Computed values

Within r2SCAN meta-GGA, MgNi2As2 [C2/m] is found to have an Im ε_inter at ħω = 3 eV of 12 and an Im ε_inter at ħω = 5 eV of 9.1.
orthorhombic Sc5Rh6Zn [Immm, orthorhombic] was studied in r2SCAN meta-GGA, where its density of states at the Fermi level equals 0.27 per eV per atom.
LaY2Bi3 [P-3m1] was studied in r2SCAN+rVV10, where its K_0 equals 58 GPa.
monoclinic RbKMnBr4 [P21/m, monoclinic] was studied in r2SCAN+U+rVV10 shifted to the HSE06 gap, where its static refractive index n(0) equals 1.70, its ε_∞ equals 2.88, its refractive index at a wavelength of 589 nm equals 1.73, its long-wavelength birefringence equals 0.014, its refractive-index anisotropy at 589 nm equals 0.014 and its V-number equals 33.
SmBi2O4Br [P4/mmm] was studied in r2SCAN meta-GGA, where its hole effective mass m_h* in the (001) plane equals 1.1 m₀ and its hole effective mass along the c axis equals 1.0 m₀.
Within r2SCAN meta-GGA, orthorhombic La4Ni3Ga [Pmm2, orthorhombic] is found to have a second-order elastic constant C11 of 64.9 GPa, a second-order elastic constant C12 of 32.9 GPa, a second-order elastic constant C13 of 46.4 GPa, a second-order elastic constant C22 of 77.8 GPa, a second-order elastic constant C23 of 45.9 GPa and a second-order elastic constant C33 of 49.4 GPa.
ScZn2In [Amm2] was studied in r2SCAN meta-GGA, where its number of electrons in occupied 3d states per Sc atom equals 2.2, its scandium 3d band centre (filled states only, Fermi level at zero) equals -1.77 eV, its number of electrons in occupied 3d states per Zn atom equals 10, its zinc 3d band centre (filled states only, Fermi level at zero) equals -7.59 eV, its number of electrons in occupied 5s states per In atom equals 1.3 and its indium 5s band centre (filled states only, Fermi level at zero) equals -6.21 eV.
cubic MnFeIrGa [F-43m, cubic] was studied in r2SCAN meta-GGA, where its density of states at the Fermi level equals 0.46 per eV per atom.